Calculated properties

Formula	Case	Theory	Remark	Result
gaseous SnMe3(NSi2H6)	name: (disilylamido)trimethyltin	B2GP-PLYP-D3(BJ)//ωB97X-D3(BJ)	not checked against measurements	vertical ionization energy 8.89 eV; adiabatic ionization energy 8.33 eV
gaseous AuCl	name: gold monochloride	B2GP-PLYP-D3(BJ)//ωB97X-D3(BJ)	not checked against measurements; includes a large, rough spin-orbit shift	vertical ionization energy 10.39 eV; adiabatic ionization energy 10.39 eV
gaseous Mo(NtBu)2	name: bis(tert-butylimido)molybdenum	PBE0-D3(BJ)//ωB97X-D3(BJ)	not checked against measurements; a ground state's spin is unsure	vertical ionization energy 6.28 eV; adiabatic ionization energy 6.14 eV; vertical electron affinity 0.90 eV; adiabatic electron affinity 1.31 eV
gaseous SeCl2	name: selenium dichloride	B2GP-PLYP-D3(BJ)//ωB97X-D3(BJ)	not checked against measurements	vertical ionization energy 9.28 eV; adiabatic ionization energy 9.20 eV; vertical electron affinity 0.71 eV; anion vertical detachment energy 3.68 eV
gaseous TaCl2	name: tantalum dichloride	PBE0-D3(BJ)//ωB97X-D3(BJ)	not checked against measurements; a ground state's spin is unsure	vertical ionization energy 8.14 eV; adiabatic ionization energy 7.76 eV; vertical electron affinity 1.34 eV; adiabatic electron affinity 1.34 eV; anion vertical detachment energy 1.40 eV
gaseous SiMe3(acac)	name: (acetylacetonato)trimethylsilane	r2SCAN-D4//ωB97X-D3(BJ)	not checked against measurements	vertical ionization energy 8.36 eV; adiabatic ionization energy (the cation is in loosely held pieces) 6.96 eV; adiabatic electron affinity 0.45 eV; anion vertical detachment energy 0.97 eV
gaseous SiCl2(C2H4)	name: dichloro(ethylene)silicon	PBE0-D3(BJ)//ωB97X-D3(BJ)	not checked against measurements	vertical ionization energy 9.34 eV; adiabatic ionization energy 8.41 eV; adiabatic electron affinity (the anion is rearranged) 0.68 eV; anion vertical detachment energy (the anion is rearranged) 2.56 eV
gaseous CrOCl	name: chlorooxochromium	ωB97M-V//ωB97X-D3(BJ)	not checked against measurements; spin-contaminated	vertical ionization energy 9.52 eV
gaseous TaClBr2	name: dibromochlorotantalum	B2GP-PLYP-D3(BJ)//ωB97X-D3(BJ)	not checked against measurements; a ground state's spin is unsure	vertical ionization energy 7.42 eV; adiabatic ionization energy 7.20 eV; vertical electron affinity 1.31 eV; adiabatic electron affinity 1.50 eV
gaseous SiMe(CF3)	name: methyl(trifluoromethyl)silicon	PBE0-D3(BJ)//ωB97X-D3(BJ)	not checked against measurements	vertical ionization energy 9.20 eV; adiabatic ionization energy 8.66 eV; vertical electron affinity 1.29 eV; anion vertical detachment energy 1.59 eV
gaseous Ge(SiH3)4	name: tetrakis(silyl)germane	PBE0-D3(BJ)//ωB97X-D3(BJ)	-	vertical ionization energy 9.37 eV
gaseous PbCl2	name: lead dichloride	r2SCAN-D4//ωB97X-D3(BJ)	not checked against measurements	vertical ionization energy 10.20 eV; adiabatic ionization energy 9.82 eV; vertical electron affinity 1.55 eV; adiabatic electron affinity 1.80 eV; anion vertical detachment energy 1.94 eV